Q: What does RPBE give for Sb substituting for Si at the coincidence interface of tetragonal MoSi2(110) with Ti(0001) (one solute atom per 0.71 nm², matched at 4:9 surface cells, rotated by 0.1°, Ti strained by 2.8% and 2.5%) (remark: the same calculation in r2SCAN missed its lab check; an idealized interface, with no sites tried inside the Ti; a lower structure may exist; a lower, rearranged form isn't counted; the conductor would break within itself first)?
A: The free-surface minus interface segregation energy per solute atom (Rice-Wang, negative = embrittling), with the solute on the Ti fracture surface is -1.93 eV.

Task: estimate the r2SCAN meta-GGA result for Pt at the Σ5 (210)[001] symmetric tilt grain boundary in fcc Ir (one solute atom per 0.83 nm²) (remark: only its sign was checked against measurements; the fracture surfaces are metastable).
Answer: Rice-Wang embrittlement energy per solute atom, signed negative for embrittlers and positive for cohesion enhancers, solute at its lowest-energy site on either fracture surface -0.50 eV and Δ(2γ_int), solute at its most stable site on either fracture surface -0.10 J m⁻²

Q: What does DFT (PBEsol) give for As occupying an interfacial Si site in the coincidence-matched Si-terminated NiSi<sub>2</sub>(111)/Ta-terminated WC-type TaN(0001) heterostructure (area per solute 0.88 nm², supercell with 7:12 surface cells, rotation angle 10.9°, in-plane strains in TaN of -1% and -1%) (remark: the same calculation in r2SCAN missed its lab check; an idealized interface, with no sites tried inside the TaN; the conductor would break within itself first)?
A: The Rice-Wang change in work of separation per solute atom, solute on the NiSi<sub>2</sub> fracture surface (negative if embrittling) is -0.65 eV.

Q: What does r2SCAN meta-GGA give for vanadium at the coincidence-lattice interface of molybdenum (110) with the titanium-terminated (111) face of TiN (area per solute 0.98 nm², supercell with 14:13 surface cells, rotation angle 0.8°, in-plane strains in TiN of 0.2% and -2.7%) (remark: this method missed its lab check; an idealized interface, with no sites tried inside the TiN)?
A: The Rice-Wang change in work of separation per solute atom, solute on the TiN fracture surface (negative if embrittling) is 1.08 eV and the change in ideal work of separation per unit area on solute segregation, solute remaining on the TiN surface is 0.18 J m⁻².

Q: What does r2SCAN meta-GGA give for Mn replacing Si at the Σ5 (310) symmetric tilt boundary about [001] in fluorite-structured CoSi<sub>2</sub> (areal solute density 1/0.89 nm⁻²) (remark: not checked against measurements; the fracture surfaces are metastable; the host has moments that may be an artifact)?
A: The Rice-Wang embrittlement energy per solute atom, signed negative for embrittlers and positive for cohesion enhancers, solute at its lowest-energy site on either fracture surface is -0.67 eV, the Δ(2γ_int), solute at its most stable site on either fracture surface is -0.12 J m⁻² and the surface binding energy of the solute with respect to a substitutional site in bulk CoSi<sub>2</sub>, most stable site on either fracture surface, negative for binding is -1.66 eV.

Q: What does RPBE give for Co substituting for Al at the Σ3 (111)[1-10] symmetric tilt grain boundary in RuAl with the CsCl structure (areal solute density 1/0.62 nm⁻²) (remark: not checked against measurements; the fracture surfaces are metastable)?
A: The Rice-Wang embrittlement energy per solute atom, signed negative for embrittlers and positive for cohesion enhancers, solute at its lowest-energy site on either fracture surface is -0.56 eV.

Task: estimate the DFT (PBEsol) result for Au solute at the Σ9(221)[1-10] STGB in bcc Mo (areal solute density 1/0.89 nm⁻²) (remark: only its sign in r2SCAN was checked against measurements).
Answer: Rice-Wang embrittlement energy per solute atom, signed negative for embrittlers and positive for cohesion enhancers, solute at its lowest-energy site on either fracture surface -0.90 eV

Task: estimate the rev-vdW-DF2 result for Zr solute at the Mo(110)∥BLG coincidence-lattice interface (1.12 nm² per solute atom, 16:22 coincidence of surface unit cells, 6.2° in-plane rotation, strain in graphene of -0.1% and -2.6%) (remark: the same calculation in r2SCAN missed its lab check; an idealized interface, with no sites tried inside the graphene).
Answer: free-surface minus interface segregation energy per solute atom (Rice-Wang, negative = embrittling), with the solute on the Mo fracture surface 0.63 eV

Task: estimate the DFT (PBEsol) result for Nb solute at the Ru(0001)∥bcc-Ta(110) CSL interface (area per solute 0.76 nm², surface cell ratio 6:5, relative rotation 19.5°, residual Ta strain 0.2% / -1.8%) (remark: the same calculation in r2SCAN missed its lab check; an idealized interface, with no sites tried inside the Ta; the conductor would break within itself first).
Answer: free-surface minus interface segregation energy per solute atom (Rice-Wang, negative = embrittling), with the solute on the Ru fracture surface -0.31 eV

Q: What does DFT (PBEsol) give for As substituting for Si at the (114)[1-10] symmetric tilt grain boundary in C11b WSi2 (one solute atom per 0.82 nm²) (remark: not checked against measurements)?
A: The Rice-Wang embrittlement energy per solute atom, signed negative for embrittlers and positive for cohesion enhancers, solute not redistributed after cleavage is -0.14 eV.

Task: estimate the r²SCAN+rVV10 result for P at the coincidence interface of Cu(111) with two sheets of graphene (one solute atom per 0.66 nm², matched at 12:13 surface cells, rotated by 16.1°, graphene strained by -1.5% and -1.5%) (remark: the same calculation in r2SCAN missed its lab check; an idealized interface, with no sites tried inside the graphene).
Answer: Rice–Wang ΔW<sub>sep</sub> per solute atom (solute on the graphene fracture surface, < 0 if embrittling) 4.42 eV and change in the work of separation per unit area with the solute on the graphene fracture surface 1.08 J m⁻²

Q: What does RPBE give for Ti at the coincidence interface of Ir(111) with Al-terminated α-Al2O3(0001) (one solute atom per 0.77 nm², matched at 3:1 surface cells, rotated by 30°, Al2O3 strained by -1.1% and -1.1%) (remark: the same calculation in r2SCAN missed its lab check; an idealized interface, with no sites tried inside the Al2O3; the cell's two interfaces act on each other across the thin layer)?
A: The free-surface minus interface segregation energy per solute atom (Rice-Wang, negative = embrittling), with the solute on the Ir fracture surface is 0.08 eV.

Q: What does r2SCAN meta-GGA give for Ni-site Mn at the Σ11 symmetric tilt grain boundary with (113) boundary plane and [1-10] tilt axis in fluorite NiSi<sub>2</sub> (areal solute density 1/0.72 nm⁻²) (remark: not checked against measurements; the cut leaves faces that lie above the crystal's plain ones)?
A: The Rice-Wang embrittlement energy per solute atom, signed negative for embrittlers and positive for cohesion enhancers, solute at its lowest-energy site on either fracture surface is 0.23 eV, the Δ(2γ_int), solute at its most stable site on either fracture surface is 0.05 J m⁻² and the surface binding energy of the solute with respect to a substitutional site in bulk NiSi<sub>2</sub>, most stable site on either fracture surface, negative for binding is 0.87 eV.

Task: estimate the RPBE result for S substituting for Al at the coincidence interface of RuAl(110) with N-terminated TiN(111) (one solute atom per 1.64 nm², matched at 13:21 surface cells, rotated by 11.3°, TiN strained by 1.7% and -1.2%) (remark: the same calculation in r2SCAN missed its lab check; an idealized interface, with no sites tried inside the TiN).
Answer: Rice-Wang change in work of separation per solute atom, solute on the TiN fracture surface (negative if embrittling) 2.19 eV

Q: What does RPBE give for substitutional Cu on Ta sites at the (11-21) twin boundary of WC-type TaN (areal solute density 1/0.66 nm⁻²) (remark: not checked against measurements)?
A: The Rice-Wang embrittlement energy per solute atom, signed negative for embrittlers and positive for cohesion enhancers, solute at its lowest-energy site on either fracture surface is -3.05 eV.

Q: What does DFT (PBEsol) give for Ru occupying Co sites at the coincidence-lattice interface of B20-structured CoSi(001) against Ti-terminated TiN(111) (area per solute 1.15 nm², supercell with 6:15 surface cells, rotation angle 0°, in-plane strains in TiN of 1.5% and -2.4%) (remark: the same calculation in r2SCAN missed its lab check; an idealized interface, with no sites tried inside the TiN; the interface was relaxed in a higher electronic state; the conductor would break within itself first)?
A: The Rice-Wang change in work of separation per solute atom, solute on the CoSi fracture surface (negative if embrittling) is 0.34 eV.